{"compound": "amorphous InGaZnO4 generated with a cooling rate of 270 K/ps", "system": "Zn atom (bonded to 4 O; 3.90 Å from the defect) at interstitial H (charge +1; as a hydroxyl; nearest metals Ga at 2.5 Å, Zn at 2.5 Å, Ga at 2.7 Å, Ga at 3.4 Å and In at 3.4 Å)", "method": "LAK on r2SCAN geometries", "remark": "such values missed their lab check; a learned potential made the glass", "C_Q(⁶⁷Zn) [MHz]": -31.6}
{"compound": "amorphous mixed oxide of indium, gallium and zinc in the atomic proportions 2:3:1", "system": "Zn atom (bonded to 5 O; to 4 O without the defect; 1.64 Å from the defect) at an O vacancy (charge +2; the missing O was bonded to 2 Ga and 1 Zn; nearest metals Zn at 1.6 Å, Ga at 2.4 Å, Ga at 2.7 Å, Zn at 3.5 Å and Ga at 3.5 Å)", "method": "LAK on r2SCAN geometries", "remark": "such values missed their lab check; a learned potential made the glass; the sign means little, as η is near 1", "C_Q(⁶⁷Zn) [MHz]": -21.9}
{"compound": "amorphous mixed oxide of indium, gallium and zinc in the atomic proportions 1:1:2", "system": "Zn atom (bonded to 4 O; 3.65 Å from the defect) at an O vacancy holding one H (charge +1; as H on metal; the missing O was bonded to 2 In and 2 Zn; nearest metals Zn at 1.8 Å, In at 2.1 Å, In at 2.3 Å, Zn at 2.5 Å and In at 3.1 Å)", "method": "r2SCAN", "remark": "such values missed their lab check; a learned potential made the glass", "C_Q(⁶⁷Zn) [MHz]": -17.8, "η (EFG)": 0.52}
{"compound": "amorphous In-Zn oxide (In:Zn = 1:3)", "system": "Zn atom (bonded to 3 O; to 5 O without the defect; 1.92 Å from the defect) at an O vacancy (charge 0; the missing O was bonded to 1 In and 3 Zn; nearest metals In at 1.7 Å, Zn at 1.8 Å, Zn at 1.9 Å, Zn at 2.3 Å and Zn at 3.4 Å)", "method": "LAK on r2SCAN geometries", "remark": "such values missed their lab check; a learned potential made the glass", "C_Q(⁶⁷Zn) [MHz]": 12.0}
{"compound": "amorphous mixed oxide of indium, gallium and zinc in the atomic proportions 2:1:2", "system": "Zn atom (bonded to 4 O; 3.37 Å from the defect) at interstitial H (charge -1; as H on metal; nearest metals Zn at 1.8 Å, In at 1.9 Å, Zn at 2.4 Å, In at 3.3 Å and Zn at 3.4 Å)", "method": "r2SCAN", "remark": "such values missed their lab check; a learned potential made the glass; usually not the lowest form at this charge", "C_Q(⁶⁷Zn) [MHz]": 16.7, "η (EFG)": 0.56}
{"compound": "amorphous mixed oxide of indium, gallium and zinc in the atomic proportions 1:1:4", "system": "Zn atom (bonded to 4 O; 3.50 Å from the defect) at an O vacancy (charge 0; the missing O was bonded to 1 In, 1 Ga and 1 Zn; nearest metals Ga at 1.4 Å, Zn at 1.5 Å, In at 2.8 Å, Ga at 3.3 Å and Zn at 3.5 Å)", "method": "r2SCAN", "remark": "such values missed their lab check; a learned potential made the glass; the sign means little, as η is near 1", "C_Q(⁶⁷Zn) [MHz]": -17.1, "η (EFG)": 1}
{"compound": "amorphous mixed oxide of indium, gallium and zinc in the atomic proportions 5:1:3", "system": "Zn atom (bonded to 3 O; 3.01 Å from the defect) at interstitial H (charge +1; as a hydroxyl; nearest metals Zn at 2.3 Å, In at 2.6 Å, In at 2.7 Å, In at 2.7 Å and Zn at 3.0 Å)", "method": "r2SCAN", "remark": "such values missed their lab check; a learned potential made the glass", "C_Q(⁶⁷Zn) [MHz]": 54.7, "η (EFG)": 0.37}